[r2SCAN] hexagonal YCuSn (P6₃mc): α_sol (flat surface) = 50 %, −Re(ε)/Im(ε) at a wavelength of 555 nm = 0.14, reflectance at 555 nm = 57 %, T_vis (daylight, 10 nm thick film) = 18 %, difference in %R between polarizations (λ = 555 nm) = 18 points, plasma frequency anisotropy ωp,mid/ωp,max along the principal axes = 1
[r²SCAN+rVV10] AuGe2SbTe4 (Cmmm): α_sol (flat surface) = 22 %, −Re(ε)/Im(ε) at a wavelength of 633 nm = 0.85, reflectance at 633 nm = 79 %, T_vis (daylight, 10 nm thick film) = 10 %, difference in %R between polarizations (λ = 633 nm) = 2 points, mean imaginary relative permittivity ε″ due to interband transitions in the 800–2500 nm range = 95.8
[r2SCAN] orthorhombic LiMgGa (Cmcm): α_sol (flat surface) = 31 %, −Re(ε)/Im(ε) at a wavelength of 250 nm = 2.41, reflectance at 250 nm = 78 %, T_vis (daylight, 10 nm thick film) = 17 %
[r²SCAN+rVV10] cubic LiZrRuRh (F-43m): α_sol (flat surface) = 35 %, −Re(ε)/Im(ε) at a wavelength of 633 nm = 1.06, reflectance at 633 nm = 71 %, T_vis (daylight, 10 nm thick film) = 35 %, difference in %R between polarizations (λ = 633 nm) = 0 points, mean imaginary relative permittivity ε″ due to interband transitions in the 800–2500 nm range = 52.4
[r²SCAN+rVV10] Sr2PtAgP2 (Pmma): α_sol (flat surface) = 56 %, −Re(ε)/Im(ε) at a wavelength of 633 nm = 0.00, reflectance at 633 nm = 44 %
[r²SCAN+rVV10] tetragonal SrAu₄Zn₂ (I4/mmm): α_sol (flat surface) = 33 %, −Re(ε)/Im(ε) at a wavelength of 633 nm = 0.45, reflectance at 633 nm = 68 %, T_vis (daylight, 10 nm thick film) = 21 %, difference in %R between polarizations (λ = 633 nm) = 5 points
[r2SCAN] trigonal BaPb₃Sn₂ (P-3m1): α_sol (flat surface) = 30 %, −Re(ε)/Im(ε) at a wavelength of 800 nm = 0.28, reflectance at 800 nm = 66 %, T_vis (daylight, 10 nm thick film) = 17 %, difference in %R between polarizations (λ = 800 nm) = 18 points
[r2SCAN] tetragonal ScIrSn₄ (P4/nbm): α_sol (flat surface) = 45 %, −Re(ε)/Im(ε) at a wavelength of 633 nm = 0.00, reflectance at 633 nm = 50 %, T_vis (daylight, 10 nm thick film) = 22 %, difference in %R between polarizations (λ = 633 nm) = 8 points, mean imaginary relative permittivity ε″ due to interband transitions in the 800–2500 nm range = 37.6
[r2SCAN] pyrite-type RhTe₂: α_sol (flat surface) = 51 %, −Re(ε)/Im(ε) at a wavelength of 633 nm = 0.00, reflectance at 633 nm = 47 %, T_vis (daylight, 10 nm thick film) = 22 %, difference in %R between polarizations (λ = 633 nm) = 0 points, mean imaginary relative permittivity ε″ due to interband transitions in the 800–2500 nm range = 16.6
[r2SCAN] Heusler MgPd₂In: α_sol (flat surface) = 24 %, −Re(ε)/Im(ε) at a wavelength of 633 nm = 2.22, reflectance at 633 nm = 77 %, T_vis (daylight, 10 nm thick film) = 61 %, difference in %R between polarizations (λ = 633 nm) = 0 points, plasma frequency anisotropy ωp,mid/ωp,max along the principal axes = 1
[r2SCAN] cubic MgPtGa₂ (Fm-3m): α_sol (flat surface) = 37 %, −Re(ε)/Im(ε) at a wavelength of 633 nm = 0.14, reflectance at 633 nm = 61 %, T_vis (daylight, 10 nm thick film) = 19 %, difference in %R between polarizations (λ = 633 nm) = 0 points, mean imaginary relative permittivity ε″ due to interband transitions in the 800–2500 nm range = 32.5
[r2SCAN] LuMgPdPt (F-43m): α_sol (flat surface) = 25 %, −Re(ε)/Im(ε) at a wavelength of 633 nm = 1.19, reflectance at 633 nm = 72 %, T_vis (daylight, 10 nm thick film) = 46 %, difference in %R between polarizations (λ = 633 nm) = 0 points, mean imaginary relative permittivity ε″ due to interband transitions in the 800–2500 nm range = 37.3
[r2SCAN] rhombohedral Li₇Pt₄SnSb₃ (R3m): α_sol (flat surface) = 29 %, −Re(ε)/Im(ε) at a wavelength of 633 nm = 3.15, reflectance at 633 nm = 83 %, T_vis (daylight, 10 nm thick film) = 73 %, difference in %R between polarizations (λ = 633 nm) = 1 points, plasma frequency anisotropy ωp,mid/ωp,max along the principal axes = 0.99
[r2SCAN] orthorhombic HfTaB₄ (Immm): α_sol (flat surface) = 33 %, −Re(ε)/Im(ε) at a wavelength of 633 nm = 0.51, reflectance at 633 nm = 61 %, difference in %R between polarizations (λ = 633 nm) = 5 points, plasma frequency anisotropy ωp,mid/ωp,max along the principal axes = 0.96
[r²SCAN+rVV10] hexagonal Ca₂Pb (P6₃/mmc): α_sol (flat surface) = 51 %, −Re(ε)/Im(ε) at a wavelength of 300 nm = 0.46, plasma frequency anisotropy ωp,mid/ωp,max along the principal axes = 0.92
[r2SCAN] hexagonal Li₅Cd₃ (P6₃/mcm): α_sol (flat surface) = 17 %, −Re(ε)/Im(ε) at a wavelength of 633 nm = 2.29, reflectance at 633 nm = 84 %, T_vis (daylight, 10 nm thick film) = 39 %, difference in %R between polarizations (λ = 633 nm) = 5 points, plasma frequency anisotropy ωp,mid/ωp,max along the principal axes = 0.66